Computed values

AlN (aluminium nitride), S(N)–S(N), charge -1, spin 1/2, about Cs symmetry, nucleus: Al with 4 N at 1.88 to 1.91 Å, 3.27 Å from the atom with the most spin
functional: PBEsol on HSE06 geometries
remark: the isotropic part lacks core polarization
isotropic hyperfine parameter a for ²⁷Al: 43.5 MHz
²⁷Al dipolar hyperfine coupling b (A∥ = a_iso + 2b): 1.16 MHz

α-aluminum(III) oxide in R-3c, Zn(Al)–Si(Al), charge -1, spin 1/2, about C1 symmetry, nucleus: Al with 6 O at 1.84 to 1.97 Å, 3.37 Å from the atom with the most spin
functional: PBEsol on HSE06 geometries
remark: this charge is never the stable one; the isotropic part lacks core polarization
isotropic hyperfine parameter a for ²⁷Al: 28.3 MHz
²⁷Al dipolar hyperfine coupling b (A∥ = a_iso + 2b): 1.07 MHz